Calculated properties

LAK on r²SCAN geometries gives an In atom (neighbours O at 2.07, 2.08, 2.09, 2.11 and 2.20 Å; nearest metal In at 2.98 Å; 2.6 Å from the defect) at interstitial H (charge +1; as a hydroxyl; nearest metals In at 2.5 Å, In at 2.6 Å, Ga at 2.9 Å, In at 3.2 Å and In at 3.5 Å) in amorphous InGaZnO4 of low density (5.53 g/cm³) (remark: such values missed their lab check, which had only other elements; a learned potential made the glass) a ¹¹⁵In quadrupole coupling C_Q (eQV_zz/h) of 200 MHz and an electric field gradient asymmetry parameter of 0.66.
r²SCAN gives an In atom (bonded to 6 O; 3.58 Å from the defect) at an O vacancy holding two H (charge +2; as one H on metal and a hydroxyl; the missing O was bonded to 3 In and 1 Ga; nearest metals Ga at 2.0 Å, In at 2.1 Å, In at 2.2 Å, In at 2.4 Å and In at 3.6 Å) in non-crystalline In-Ga oxide of metal composition In:Ga = 3:1 (remark: such values missed their lab check, which had only other elements; a learned potential made the glass; the sign means little, as η is near 1) a ¹¹⁵In quadrupole coupling C_Q (eQV_zz/h) of 214 MHz and an electric field gradient asymmetry parameter of 0.92.
LAK on r²SCAN geometries gives an In atom (bonded to 5 O; to 6 O without the defect; 1.88 Å from the defect) at an O vacancy (charge 0; the missing O was bonded to 3 In; nearest metals In at 1.8 Å, In at 1.9 Å, In at 2.2 Å, Zn at 3.4 Å and Zn at 3.5 Å) in amorphous In-Zn oxide (In:Zn = 5:1) (remark: such values missed their lab check, which had only other elements; a learned potential made the glass; it may ionize in a larger cell; includes a lasting rearrangement of the glass) a ¹¹⁵In quadrupole coupling C_Q (eQV_zz/h) of -114 MHz.
HSE06 on r²SCAN geometries predicts that an In atom (bonded to 4 O at 2.05 to 2.08 Å) in non-crystalline In-Ga oxide of metal composition In:Ga = 2:1 (no defects, quench #6) (remark: such values missed their lab check, which had only other elements; a learned potential made the glass) has a ¹¹⁵In quadrupole coupling C_Q (eQV_zz/h) of 165 MHz.
r²SCAN gives an In atom (bonded to 5 O; 3.99 Å from the defect) at an O vacancy holding one H (charge +1; as H on metal; the missing O was bonded to 3 Ga; nearest metals Ga at 1.6 Å, Ga at 2.8 Å, Ga at 2.9 Å, In at 3.1 Å and Ga at 3.5 Å) in non-crystalline In-Ga oxide of metal composition In:Ga = 1:2 (remark: such values missed their lab check, which had only other elements; a learned potential made the glass; the sign means little, as η is near 1) a ¹¹⁵In quadrupole coupling C_Q (eQV_zz/h) of 303 MHz and an electric field gradient asymmetry parameter of 0.93.
LAK on r²SCAN geometries predicts that an In atom (bonded to 6 O; 2.54 Å from the defect) at interstitial H (charge -1; as a hydroxyl; nearest metals Zn at 2.4 Å, In at 2.5 Å, Zn at 2.8 Å, Zn at 2.8 Å and Zn at 2.9 Å) in amorphous In-Zn oxide (In:Zn = 2:1) (remark: such values missed their lab check, which had only other elements; a learned potential made the glass; it may ionize in a larger cell; metals trap two of the electrons, and in HSE06 such forms are almost never as stable as charge +1; includes a lasting rearrangement of the glass) has a ¹¹⁵In quadrupole coupling C_Q (eQV_zz/h) of 124 MHz.
r²SCAN predicts that an In atom (bonded to 5 O; to 6 O without the defect; 2.46 Å from the defect) at interstitial H (charge -1; as H on metal; nearest metals In at 1.8 Å, Ga at 1.9 Å, In at 2.5 Å, Zn at 2.6 Å and In at 3.2 Å) in amorphous indium gallium zinc oxide with an atomic ratio of In:Ga:Zn = 2:3:1 (remark: such values missed their lab check, which had only other elements; a learned potential made the glass; usually not the lowest form at this charge) has a ¹¹⁵In quadrupole coupling C_Q (eQV_zz/h) of -65 MHz and an electric field gradient asymmetry parameter of 0.71.
LAK on r²SCAN geometries gives an In atom (bonded to 6 O; 2.71 Å from the defect) at interstitial H (charge +1; as a hydroxyl; nearest metals In at 2.7 Å, In at 2.7 Å, In at 2.7 Å, In at 3.2 Å and In at 3.2 Å) in amorphous indium gallium zinc oxide with an atomic ratio of In:Ga:Zn = 10:1:1 (remark: such values missed their lab check, which had only other elements; a learned potential made the glass; the structure isn't a minimum in HSE06) a ¹¹⁵In quadrupole coupling C_Q (eQV_zz/h) of -221 MHz.
HSE06 on r²SCAN geometries predicts that an In atom (bonded to 6 O; 3.04 Å from the defect) at interstitial H (charge +1; as a hydroxyl; nearest metals Zn at 2.4 Å, Zn at 2.5 Å, Zn at 2.5 Å, In at 2.6 Å and In at 3.0 Å) in amorphous indium gallium zinc oxide with an atomic ratio of In:Ga:Zn = 2:1:2 (remark: such values missed their lab check, which had only other elements; a learned potential made the glass; includes a lasting rearrangement of the glass) has a ¹¹⁵In quadrupole coupling C_Q (eQV_zz/h) of 190 MHz.
r²SCAN gives an In atom (bonded to 5 O at 2.14 to 2.24 Å) in non-crystalline In-Zn oxide of metal composition In:Zn = 1:1 (no defects, quench #7) (remark: such values missed their lab check, which had only other elements; a learned potential made the glass) a ¹¹⁵In quadrupole coupling C_Q (eQV_zz/h) of 229 MHz and an electric field gradient asymmetry parameter of 0.40.
LAK on r²SCAN geometries predicts that an In atom (bonded to 6 O; 2.53 Å from the defect) at interstitial H (charge -1; as a hydroxyl; nearest metals In at 2.5 Å, In at 2.6 Å, In at 2.8 Å, In at 2.9 Å and In at 3.3 Å) in non-crystalline In-Zn oxide of metal composition In:Zn = 1:2 (remark: such values missed their lab check, which had only other elements; a learned potential made the glass; metals trap two of the electrons, and in HSE06 such forms are almost never as stable as charge +1; includes a lasting rearrangement of the glass) has a ¹¹⁵In quadrupole coupling C_Q (eQV_zz/h) of 228 MHz.
HSE06 on r²SCAN geometries gives an In atom (bonded to 6 O; 2.45 Å from the defect) at interstitial H (charge +1; as a hydroxyl; nearest metals Zn at 2.2 Å, In at 2.4 Å, In at 2.6 Å, Ga at 2.6 Å and In at 2.9 Å) in amorphous In-Ga-Zn oxide (In:Ga:Zn = 3:1:1) (remark: such values missed their lab check, which had only other elements; a learned potential made the glass) a ¹¹⁵In quadrupole coupling C_Q (eQV_zz/h) of 173 MHz.
r²SCAN gives an In atom (neighbours O at 2.07, 2.15, 2.18 and 2.19 Å; H at 1.82 Å; nearest metal Zn at 2.88 Å; 1.82 Å from the defect) at an O vacancy holding one H (charge -1; as H on metal; the missing O was bonded to 3 In; nearest metals In at 1.4 Å, In at 2.2 Å, In at 2.6 Å, In at 3.6 Å and Ga at 3.8 Å) in amorphous indium gallium zinc oxide with an atomic ratio of In:Ga:Zn = 4:1:1 (remark: such values missed their lab check, which had only other elements; a learned potential made the glass; metals trap two of the electrons, and in HSE06 such forms are almost never as stable as charge +1; includes a lasting rearrangement of the glass) a ¹¹⁵In quadrupole coupling C_Q (eQV_zz/h) of 346 MHz and an electric field gradient asymmetry parameter of 0.28.
HSE06 on r²SCAN geometries predicts that an In atom (bonded to 4 O; to 6 O without the defect; 2.69 Å from the defect) at an O vacancy (charge 0; the missing O was bonded to 2 In, 1 Ga and 1 Zn; nearest metals In at 1.7 Å, Ga at 1.8 Å, In at 2.7 Å, Zn at 2.7 Å and Ga at 3.6 Å) in amorphous indium gallium zinc oxide with an atomic ratio of In:Ga:Zn = 3:1:2 (remark: such values missed their lab check, which had only other elements; a learned potential made the glass) has a ¹¹⁵In quadrupole coupling C_Q (eQV_zz/h) of -339 MHz.
LAK on r²SCAN geometries gives an In atom (bonded to 6 O; 2.25 Å from the defect) at an O vacancy holding one H (charge +1; as H on metal; the missing O was bonded to 4 In; nearest metals In at 1.9 Å, In at 2.2 Å, In at 2.2 Å, In at 2.7 Å and In at 3.4 Å) in a-In<sub>2</sub>O<sub>3</sub> (remark: such values missed their lab check, which had only other elements; a learned potential made the glass) a ¹¹⁵In quadrupole coupling C_Q (eQV_zz/h) of 198 MHz.
LAK on r²SCAN geometries gives an In atom (bonded to 4 O; to 6 O without the defect; 2.64 Å from the defect) at an O vacancy (charge +2; the missing O was bonded to 3 In and 1 Zn; nearest metals Zn at 2.1 Å, In at 2.2 Å, In at 2.4 Å, In at 2.6 Å and In at 3.5 Å) in amorphous In-Ga-Zn oxide (In:Ga:Zn = 2:1:3) (remark: such values missed their lab check, which had only other elements; a learned potential made the glass; includes a lasting rearrangement of the glass) a ¹¹⁵In quadrupole coupling C_Q (eQV_zz/h) of -125 MHz.
HSE06 on r²SCAN geometries predicts that an In atom (bonded to 5 O at 2.11 to 2.27 Å) in amorphous indium gallium zinc oxide with an atomic ratio of In:Ga:Zn = 3:2:1 (no defects, quench #7) (remark: such values missed their lab check, which had only other elements; a learned potential made the glass) has a ¹¹⁵In quadrupole coupling C_Q (eQV_zz/h) of 182 MHz.
LAK on r²SCAN geometries predicts that an In atom (bonded to 5 O and 1 H; to 5 O without the defect; 2.29 Å from the defect) at interstitial H (charge -1; as H on metal; nearest metals In at 1.8 Å, In at 2.3 Å, Ga at 2.4 Å, Ga at 2.7 Å and Ga at 3.1 Å) in amorphous indium gallium zinc oxide with an atomic ratio of In:Ga:Zn = 1:3:2 (remark: such values missed their lab check, which had only other elements; a learned potential made the glass; usually not the lowest form at this charge; includes a lasting rearrangement of the glass) has a ¹¹⁵In quadrupole coupling C_Q (eQV_zz/h) of 218 MHz.
LAK on r²SCAN geometries gives an In atom (bonded to 5 O; 3.39 Å from the defect) at an O vacancy with one H 3.0 Å away (charge +1; as H on metal; the missing O was bonded to 2 In and 2 Ga; the metals nearest to the vacant site are In at 2.2 Å, Ga at 2.4 Å, Ga at 2.4 Å, In at 2.8 Å and Ga at 3.4 Å) in non-crystalline In-Ga oxide of metal composition In:Ga = 1:1 (remark: such values missed their lab check, which had only other elements; a learned potential made the glass) a ¹¹⁵In quadrupole coupling C_Q (eQV_zz/h) of -170 MHz.
r²SCAN gives an In atom (bonded to 5 O; 3.44 Å from the defect) at an O vacancy holding two H (charge +2; as one H on metal and a hydroxyl; the missing O was bonded to 1 Ga and 3 Zn; nearest metals Ga at 1.6 Å, Zn at 2.1 Å, Zn at 2.1 Å, Zn at 2.6 Å and In at 3.4 Å) in amorphous indium gallium zinc oxide with an atomic ratio of In:Ga:Zn = 1:3:6 (remark: such values missed their lab check, which had only other elements; a learned potential made the glass) a ¹¹⁵In quadrupole coupling C_Q (eQV_zz/h) of 148 MHz and an electric field gradient asymmetry parameter of 0.89.
HSE06 on r²SCAN geometries predicts that an In atom (bonded to 6 O; 3.54 Å from the defect) at an O vacancy with one H 3.4 Å away (charge -1; as H on metal; the missing O was bonded to 4 Zn; the metals nearest to the vacant site are In at 1.8 Å, Zn at 1.9 Å, Zn at 1.9 Å, Zn at 2.7 Å and Zn at 3.1 Å) in non-crystalline In-Zn oxide of metal composition In:Zn = 1:3 (remark: such values missed their lab check, which had only other elements; a learned potential made the glass; it may ionize in a larger cell; metals trap two of the electrons, and in HSE06 such forms are almost never as stable as charge +1) has a ¹¹⁵In quadrupole coupling C_Q (eQV_zz/h) of -215 MHz.